Computed values

optPBE-vdW run on La2Sc2Bi2P (I4/mmm, tetragonal), V_La^{0}, 35-atom supercell, referenced to the pure elements (remark: doubtful: it includes the strain energy of another functional's geometry) finished: formation energy = 1.79 eV
HSE run on Al5Se8 (F-43m, cubic), (0 0 1) facet, 10.4-Å-thick slab finished: work function = 5.91 eV
HSE12s run on In2Ga2AlSb5 (I-4m2, tetragonal), (1 0 0) facet, 4.4-Å-thick slab finished: electron affinity = 3.81 eV
AM05 run on AlTiTaO6 (P42nm, tetragonal), (1 0 0) facet, 9.2-Å-thick slab (remark: doubtful: it includes the strain energy of another functional's geometry) finished: surface energy = 1.12 J/m2
HSE run on V4Mo5 (C2/m), (110) surface, 7.4 Å film (remark: doubtful: it includes the strain energy of another functional's geometry) finished: surface energy = 3.34 J/m2
r2SCAN+SOC run on SbTe5 (P2/m, monoclinic), V_Te^{0} (next to 6 Te), 48 atoms per supercell finished: density of states within about 0.4 eV of the Fermi level = 0.426 states/eV per atom
r²SCAN run on W2B (I4/mcm), Bi substituting for W, 1 in 16 finished: density of states within about 0.4 eV of the Fermi level = 0.477 states/eV per atom
HISS run on Au5Ag2Cu (I4/mmm, tetragonal), (1 0 0) facet, 6.0-Å-thick slab (remark: doubtful: it includes the strain energy of another functional's geometry) finished: surface energy = 1.07 J/m2